compound	symmetry	theory	result
Ba2CeInS5	Cmc2_1, orthorhombic	r²SCAN+rVV10 shifted to the HSE06 gap	calculated E_onset − Eg 0.07 eV; photon energy at which the direct absorption coefficient reaches 10 μm⁻¹ 5.06 eV; α_dir(589 nm) 0.00 per μm; ideal solar cell efficiency for a 0.5 μm thick absorber with direct absorption only 10.4 %
Y2ZrS5	Pnma, orthorhombic	r2SCAN	average electron effective mass 0.85 mₑ
BaCaMg2In2	P-3m1, trigonal	r2SCAN	minimum magnesium–indium bond distance d_min 2.95 Å; minimum calcium–magnesium bond distance d_min 3.32 Å; minimum barium–indium bond distance d_min 3.82 Å
Rb2NpO2F4	C2/m	r²SCAN+U	magnetization 0.072 T
Ca2Pd3AuSn4	P-4m2, tetragonal	r2SCAN	Pd 4d PDOS per atom integrated over occupied states 9.4; occupied Pd 4d band centre relative to EF -3.37 eV; Au 5d PDOS per atom integrated over occupied states 9.6; occupied Au 5d band centre relative to EF -5.14 eV; Sn 5s PDOS per atom integrated over occupied states 1.5; occupied Sn 5s band centre relative to EF -7.63 eV
RuPt4	I4/m, tetragonal	r2SCAN	magnetization 0.11 T; spin polarization P at the Fermi energy 23 %
YZnGa5	P4/mmm, tetragonal	r2SCAN	average volume of yttrium atoms by Bader partitioning 15.3 Å^3; average volume of zinc atoms by Bader partitioning 14.6 Å^3; average volume of gallium atoms by Bader partitioning 20.4 Å^3
SrLa2Ru	P-3m1	r2SCAN	modulus of elasticity in shear 10.3 GPa; Young's modulus E 26.9 GPa; ν 0.31; ρ_calc 5.10 g/cc; hydrostatic bulk modulus 21.2 GPa; universal anisotropic index 2.4
Ni2Pt2Cu	Immm	r2SCAN	magnitude of e²qQ/h at the Cu site 16.5 MHz; highest zero-field quadrupole resonance frequency of the Cu nuclei 8.27 MHz
Sc2PtAu	Pmc2_1, orthorhombic	r2SCAN	N(EF) including spin-orbit coupling 0.66 per eV per atom
BaMg2P2	Fddd, orthorhombic	r²SCAN+rVV10	average volume of barium atoms by Bader partitioning 29.3 Å^3; average volume of magnesium atoms by Bader partitioning 6.5 Å^3; average volume of phosphorus atoms by Bader partitioning 41.8 Å^3
Sc3HfZn8	P3m1	r2SCAN	Sc 3d PDOS per atom integrated over occupied states 2.2; occupied Sc 3d band centre relative to EF -1.48 eV; Hf 5d PDOS per atom integrated over occupied states 3.7; occupied Hf 5d band centre relative to EF -1.67 eV; Zn 3d PDOS per atom integrated over occupied states 9.9; occupied Zn 3d band centre relative to EF -7.43 eV